At the r2SCAN+rVV10 level, a top Zr atom (originally bonded to 6 F; already out on the surface, 6.4 Å from its lattice site) carrying 3 OCH3 (the surface has 3 F fewer) on fluorinated monoclinic ZrO2(-111), with 18.0 F per nm² (in a rebuilt form of the surface, 1.33 nm² cell) (remark: includes a rearrangement of the surface; the surface has many rebuilt forms, and lower ones may exist; the surface is metastable, as it has a lower form) shows a Bader charge q of the zirconium atom of 2.71 e, an overall QTAIM (Bader) charge of the ligands of -1.71 e, a displacement of the Zr atom away from the surface of -2.68 Å, a shortest Zr-surface bond distance, d_min of 2.05 Å and a remaining surface coordination of the Zr atom, ligands excluded of 5.